Computed values

Task: estimate the HSE result for Sc2CoGa (space group Fm-3m) (remark: not the ground state).
Answer: net magnetization 0.31 μ_B/atom

Q: What does r²SCAN give for ZrCoC (space group P-62m)?
A: The cell volume per atom is 11.4 Å^3/atom.

Task: estimate the r²SCAN result for BaLaO2I (space group I4mm).
Answer: modulus of rigidity (Hill average) 18.35 GPa, Young's modulus (Voigt–Reuss–Hill average) 47.27 GPa, elastic stiffness coefficient c11 92.60 GPa, elastic stiffness coefficient c12 26.97 GPa, elastic stiffness coefficient c13 18.80 GPa and elastic stiffness coefficient c33 44.41 GPa

Task: estimate the HSE12s result for the (10-10) facet of NbMnAs (space group P-62m) (5.6 Å slab) (remark: not the ground state).
Answer: net magnetization 0.94 μ_B/atom

Q: What does HSE12s give for a neutral As self-interstitial in Mo4As3P (space group Pm) (32-atom host supercell)?
A: The N(E) within ~0.4 eV of E_F is 0.457 states/eV per atom.

Q: What does rev-vdW-DF2 give for the (110) facet of Rh2Sn (space group Pnma) (10.0 Å slab)?
A: The E_vac − E_F is 4.73 eV.

Q: What does r²SCAN+SOC give for the (010) facet of Cd3ZnS3Te (space group Cm) (8.3 Å slab) (remark: doubtful: it includes the strain energy of another functional's geometry)?
A: The specific surface energy is 0.26 J/m2.

Task: estimate the HSEsol result for the (001) surface of SrPO3F (space group P21/c) (6.9 Å film).
Answer: ionization energy 8.04 eV

Q: What does HISS give for the (001) facet of KGaH2 (space group Cmcm) (13.5 Å slab)?
A: The calculated lowest direct bandgap is 0.558 eV.

Q: What does GGA-PBEsol give for the (100) facet of ZrCuSi2 (space group P4/nmm) (3.7 Å slab)?
A: The N(E) within ~0.2 eV of E_F is 0.671 states/eV per atom.

Q: What does r²SCAN give for Sc2Pd2Pb (space group P4/mbm)?
A: The N(E) within ~0.4 eV of E_F is 0.476 states/eV per atom, the modulus of rigidity (Hill average) is 34.83 GPa, the Young's modulus (Voigt–Reuss–Hill average) is 93.92 GPa, the elastic stiffness coefficient c11 is 155.8 GPa, the elastic stiffness coefficient c12 is 83.94 GPa and the elastic stiffness coefficient c13 is 77.58 GPa.

Task: estimate the GGA-PBEsol result for a neutral interstitial H atom in NaCaYF6 (space group P3) (27-atom host supercell, chemical potentials taken from the elemental phases).
Answer: formation energy E_f 2.79 eV

Task: estimate the r²SCAN result for the (100) facet of MoRu (space group C2) (7.0 Å slab).
Answer: specific surface energy 2.84 J/m2

Q: What does GGA-PBEsol give for Sc5ZrSb6 (space group C2/m)?
A: The N(E) within ~0.4 eV of E_F is 0.310 states/eV per atom.

Q: What does AM05 give for Ba4S3O (space group P-43m)?
A: The calculated E_g is 2.56 eV.

Task: estimate the r²SCAN result for a neutral vacant Pd site (next to 11 Pd and 1 Si) in Pd5Si (space group Cmcm) (36-atom host supercell).
Answer: average nearest-neighbor outward relaxation at the defect site -0.059 angstrom and greatest distance moved by any host atom 0.149 angstrom

Q: What does GGA-PBEsol give for a neutral vacant Pd site (8-fold site) in Ca3HfPd4 (space group P4/mmm) (32-atom host supercell, chemical potentials taken from the elemental phases)?
A: The formation energy E_f is 1.06 eV.

Task: estimate the r²SCAN result for Cd substituting for Ag in delafossite AgAlO2 (space group R-3m) (1 in 7).
Answer: lattice constant a 2.881 angstrom, lattice parameter c 18.59 angstrom, mean distance between the dopant and its 2 nearest neighbours 2.205 angstrom and ΔV/V (per-atom volumes) 1.115 %

Task: estimate the GGA-PBEsol result for a (10-11)-oriented film of Ti4Mo3 (≈11-Å-thick layer, film plane {433} in the underlying cubic frame, outermost Ti exchanged for Ta).
Answer: E_vac − E_F 3.63 eV

Q: What does r²SCAN+D3(BJ) give for vanadium at the Sr position in tetragonal strontium hafnate (1 out of 8)?
A: The calculated largest gap near E_F is 1.906 eV.
When undoped SrHfO3 (cubic perovskite, Pm-3m) is measured, the band gap is 6.1 eV.

Q: What does GGA-PBEsol give for the (11-20) facet of Cd3HgS2Se2 (space group R3m) (6.3 Å slab)?
A: The E_vac − E_CBM is 4.31 eV.

Task: estimate the HSE result for tetragonal calcium titanate perovskite.
Answer: calculated E_g 3.82 eV
In experiments on CaTiO3 (Pnma), the band gap is 3.62 eV.

Task: estimate the DFT-LDA result for Cd substituting for Ta in C15 TaV2 (space group Fd-3m) (1 in 8).
Answer: N(E) within ~0.4 eV of E_F 1.016 states/eV per atom

Q: What does HSE12s give for the (001) facet of Au5Zn2Al2 (space group C2/m) (10.4 Å slab)?
A: The calculated E_g is 0.00 eV.